InGaAlN$_{3}$ (#8) / DFT (PBEsol) / lowest optical phonon frequency at Γ (imaginary shown as negative) 135.2 1/cm
strontium hydride fluoride (#216), in the BaHF lattice / DFT (PBEsol) / lowest optical phonon frequency at Γ (imaginary shown as negative) 109.5 1/cm / relative permittivity ε$_{r}$ (electronic contribution, averaged over directions) 2.687 / mean long-wavelength refractive index 1.639 / birefringence (n$_{e}$ − n$_{o}$) 0.000
zirconium(IV) nitride (#220) / DFT (PBE) / lowest optical phonon frequency at Γ (imaginary shown as negative) 83.18 1/cm / relative permittivity ε$_{r}$ (electronic contribution, averaged over directions) 7.222
lithium bismuthate (#167) / MACE-MPA-0+D3(BJ) (machine-learned potential) / lowest optical phonon frequency at Γ (imaginary shown as negative) -153.2 1/cm
Li$_{2}$AuGa (#216) / DFT (LDA) / lowest optical phonon frequency at Γ (imaginary shown as negative) 142.8 1/cm
Cr$_{2}$AlGaO$_{6}$ (#146) / PET-OMat-S (machine-learned potential) (remark: not the ground state) / lowest optical phonon frequency at Γ (imaginary shown as negative) 198.9 1/cm
Fe3SnGe (R3m) / MACE-MPA-0 (machine-learned potential) / lowest optical phonon frequency at Γ (imaginary shown as negative) 78.02 1/cm
tetragonal bismuth oxychloride, uniaxial [110] strain of +4.5%, laterally clamped / PBE+D3(BJ) / lowest optical phonon frequency at Γ (imaginary shown as negative) 39.51 1/cm
wurtzite SiGe (#186) / DFT (PBEsol) / lowest optical phonon frequency at Γ (imaginary shown as negative) 68.30 1/cm
InAlP$_{2}$ (#156), +1% biaxial strain in (0001), no Poisson relaxation / DFT (PBE) / lowest optical phonon frequency at Γ (imaginary shown as negative) 48.21 1/cm
Sc5In2N7 (C2/m) / MACE-MPA-0 (machine-learned potential) / lowest optical phonon frequency at Γ (imaginary shown as negative) 102.1 1/cm
Ti$_{12}$Pb$_{2}$TlSn (#187) / DFT (PBEsol) / lowest optical phonon frequency at Γ (imaginary shown as negative) 66.50 1/cm
hexagonal-diamond germanium / DFT (r2SCAN) / lowest optical phonon frequency at Γ (imaginary shown as negative) 60.33 1/cm
4H-silicon carbide (#186), P = 2.5 GPa / PET-MAD-S 1.6 (machine-learned potential) / lowest optical phonon frequency at Γ (imaginary shown as negative) 191.1 1/cm
YW$_{6}$P$_{4}$Cl$_{4}$ (#2) / PET-MAD-S 1.6 (machine-learned potential) / lowest optical phonon frequency at Γ (imaginary shown as negative) 25.17 1/cm
Mg$_{4}$CGe (#123) / SevenNet-l3i5 (machine-learned potential) / lowest optical phonon frequency at Γ (imaginary shown as negative) 91.78 1/cm
TiPtSi (#62) / DFT (PBE) / lowest optical phonon frequency at Γ (imaginary shown as negative) 73.90 1/cm
Al4TeSe2S (P3m1) / SevenNet-l3i5+D3(BJ) (machine-learned potential) / lowest optical phonon frequency at Γ (imaginary shown as negative) 16.13 1/cm
Nb4BPS2 (P-3m1) / SevenNet-l3i5 (machine-learned potential) / lowest optical phonon frequency at Γ (imaginary shown as negative) 75.69 1/cm
Ni$_{2}$AgSn (#225) / PET-OMat-S (machine-learned potential) / lowest optical phonon frequency at Γ (imaginary shown as negative) 138.9 1/cm
TaPt$_{2}$Si$_{3}$ (#26) / PET-OMat-S (machine-learned potential) / lowest optical phonon frequency at Γ (imaginary shown as negative) 37.55 1/cm
L12 PdNi$_{3}$ (#221) / DFT (PBE) / lowest optical phonon frequency at Γ (imaginary shown as negative) 159.4 1/cm
LaLi4Rb (#191), uniaxially strained by -2% along [0001] / MACE-MPA-0 (machine-learned potential) / lowest optical phonon frequency at Γ (imaginary shown as negative) 25.24 1/cm
CoZnO2 (P-6m2) / rigid-ion Morse (force field) (remark: doubtful: it relaxed to a cell whose proportions differ from the given one's by over 8%) / lowest optical phonon frequency at Γ (imaginary shown as negative) 177.1 1/cm
MgZn4O5 (C2/m), -1% biaxial strain in the (001) plane / DFT (r2SCAN) / lowest optical phonon frequency at Γ (imaginary shown as negative) 130.5 1/cm / relative permittivity ε$_{r}$ (electronic contribution, averaged over directions) 4.319 / mean long-wavelength refractive index 2.078
Al$_{2}$PN (#115), P = 2 GPa / PET-MAD-S 1.6 (machine-learned potential) / lowest optical phonon frequency at Γ (imaginary shown as negative) 240.5 1/cm
LiCaSn (#187) / PET-OMat-S (machine-learned potential) / lowest optical phonon frequency at Γ (imaginary shown as negative) 60.65 1/cm
LaLuAl$_{2}$O$_{6}$ (#121) / SevenNet-0 (machine-learned potential) / lowest optical phonon frequency at Γ (imaginary shown as negative) -138.4 1/cm
BO$_{2}$N, sheet, uniaxial strain of -0.5% in the sheet plane, transverse to the shortest primitive vector / SevenNet-0 (machine-learned potential) / lowest optical phonon frequency at Γ (imaginary shown as negative) -596.6 1/cm
NiCu$_{2}$Zn (#123) / SevenNet-l3i5 (machine-learned potential) / lowest optical phonon frequency at Γ (imaginary shown as negative) 157.8 1/cm
wurtzite copper hydride / DFT (LDA) / lowest optical phonon frequency at Γ (imaginary shown as negative) 94.47 1/cm
SnGe (C2/m) / DFT (PBEsol) / lowest optical phonon frequency at Γ (imaginary shown as negative) 41.73 1/cm